Computed values

When the (311) face of L12 Ir3Ta (3.5 Å film) is calculated with hybrid DFT (HSE06), the theoretical bandgap is 0.00 eV.

We ran DFT (r2SCAN) on substitutional B on the C site in rhombohedral TaTiCN (R3m) (1 in 7) and found that its electronic density of states near the Fermi level (within about 0.4 eV) is 0.315 states/eV per atom.

When NiVO4 (C2/m) is calculated with DFT (r2SCAN), the theoretical bandgap is 0.00 eV.

When the (100) face of orthorhombic Ta-W-Mo compound Ta3WMo2 (Cmmm) (4.6 Å film) is calculated with DFT (r2SCAN), the theoretical bandgap is 0.00 eV.

When a neutral Se-site vacancy (next to 3 Sc) in rhombohedral ScGeSbSe4 (R3m) (28-atom cell, from the pure elements) is calculated with PET-OMat-S (machine-learned potential) (remark: doubtful: it includes the strain energy of another functional's geometry), the formation energy is 3.33 eV.

We ran DFT-PBEsol on substitutional Cl on the N site in wurtzite aluminum nitride (1 in 36) and found that its substitution energy E_sub is 7.44 eV.

We ran MACE-MPA-0 (machine-learned potential) on Ba4Cu8Te3Se5 (Pm) and found that its polycrystalline transverse sound velocity is 1.820 km/s and its θD^el is 209.9 K.

When a neutral Al-site vacancy in orthorhombic AlGaNAs (P2221) (32-atom cell) is calculated with DFT (r2SCAN) (remark: doubtful: the result may have an error that comes from the set-up or the analysis), the average outward relaxation of the first-neighbor shell around the defect is 0.409 Å.

When the (100) face of monoclinic cesium vanadium sulfide CsVS2 (C2/c) (10.2 Å film) is calculated with DFT (LDA), the magnetic moment is 0.10 μB/atom.

We ran DFT (LDA) on a neutral Al-site vacancy (next to 4 As) in hexagonal Al3As2Sb (P63mc) (48-atom cell) (remark: doubtful: the moment doesn't fit the electron count, so bands are partly filled on this k-mesh) and found that its theoretical widest DOS gap near the Fermi level EF is 0.464 eV and its theoretical HOMO-LUMO gap is 0.000 eV.

When a (0001)-oriented film of dihafnium selenide (Hf2Se) (about 12 Å thick, with Zr for the outermost Hf) is calculated with hybrid DFT (HSE06), the theoretical bandgap is 0.00 eV.

We ran hybrid DFT (HSE06) on the (101) face of tetragonal Ta-Nb-Au compound Ta3Nb2Au (P4/mmm) (12.6 Å film) and found that its vacuum work function is 3.58 eV.

We ran hybrid DFT (HSE06) on Sr3LiIn2 (P2/m) and found that its electronic density of states near the Fermi level (within about 0.4 eV) is 0.623 states/eV per atom.

When substitutional Hf on the vanadium site in tetragonal Ta-V-Sn compound Ta5VSn2 (P-4m2) (1 in 4) is calculated with hybrid DFT (HSE06), the electronic density of states near the Fermi level (within about 0.4 eV) is 0.777 states/eV per atom.

When substitutional Y on the Ti site in rhombohedral Ti-Ni compound Ti3Ni4 (R-3) (1 in 12) is calculated with DFT (r2SCAN), the substitution energy E_sub is 0.75 eV.

We ran PBEsol+DMFT on KV3Sb5 (P6/mmm) and found that its largest local d moment surviving at long times in the paramagnet is 0.341 Bohr magnetons and its instantaneous d-shell moment (maximum over sites) is 1.911 Bohr magnetons.